Crystal; Symmetry; Case; Functional; Remark; Ballistic conductance normalised to width [G₀/nm]; Ballistic conductance per unit area [×10¹⁵ S/m²]; Ballistic conductance per unit area normalised by its bulk value; Fraction of bulk conductivity at the same constant scattering time
cubic Al2Au; Fm-3m, no. 225; suspended (110)-oriented film, 2.34 nm in thickness,, conduction along [1-10] at 300 K, 11 atomic planes thick; PBEsol + non-self-consistent spin-orbit coupling on rescaled r²SCAN geometries; not checked against measurements; 17.8; 0.592; 0.889; 0.730